DFT results

Q: What does AMSET without the carriers' screening of phonons (r2SCAN's bands fitted to HSE06's, with spin-orbit coupling) give for orthorhombic CuSe₃Br (Pmna, #53)?
A: The mobility of holes at 900 K by AMSET is 3 cm²/(V s), the peak power factor with holes at 900 K by AMSET is 5.5 μW/(cm K²), the Seebeck coefficient with 10¹⁹ holes per cm³ at 900 K by AMSET is 482 μV/K, the peak figure of merit with holes at 900 K for an assumed lattice is 0.40, the mobility of holes at 900 K by AMSET along the second-best axis is 2 cm²/(V s) and the rate at which polar phonons scatter holes in the pure crystal at 900 K is 291.6 per ps.

Task: estimate the r2SCAN+rVV10 result for cubic Ra₃SbO (Pm-3m, #221).
Answer: shear modulus 20 GPa and Young's modulus 52 GPa

Q: What does r2SCAN give for GaAl3N4 (Pm)?
A: The lattice thermal conductivity in its best direction at 300 K by the Boltzmann equation in r2SCAN is 174.52 W/(m K).

Q: What does r2SCAN+rVV10 give for Sr2MnAs2 (Ibam)?
A: The density is 4.69 g/cm³, the energy above competing phases is -42 meV/atom and the cohesive energy is 3.88 eV/atom.

Q: What does r2SCAN give for orthorhombic Y₂Co₅B₄ (Fmmm, #69)?
A: The formation energy is -0.45 eV per atom.

Task: estimate the r2SCAN result for orthorhombic Zr₃B₄ (Immm, #71).
Answer: volume 12.1 Å³ per atom

Task: estimate the r2SCAN result for the (151) surface of Y5Ge6 (Cmmm).
Answer: surface energy 0.90 J/m²

Q: What does r2SCAN give for diamond cubic Si (temperature: 300)?
A: The lattice thermal conductivity along c at 300 K by the Boltzmann equation in r2SCAN is 163.08 W/(m K).
Experimentally, it has a thermal conductivity of 150 W/(m K) (bulk).

Q: What does r2SCAN+rVV10 give for a (100) slab of monoclinic Cu₂ZnGeTe₂S₂ (C2, #5)?
A: The ionization energy is 4.79 eV.

Task: estimate the Meep, on r2SCAN result for orthorhombic Hf₃Rh₄Si₄ (Immm, #71).
Answer: contrast of the mask's dense lines 97.5 % and mask's difference in best focus between two pitches 5.8 nm

Q: What does r2SCAN+rVV10 give for a (100) slab of tetragonal Sm₂PbTe (I4₁/amd, #141)?
A: The work function is 3.78 eV.

Q: What does r2SCAN give for hexagonal DyNiAl (P-62m, #189)?
A: The width of the hyperbolic range of photon energy is 0.00 eV, the chroma C* is 2, the lightness L* is 78.6, the redness a* is -2, the yellowness b* is -1 and the least plasma energy over polarisations is 2.91 eV.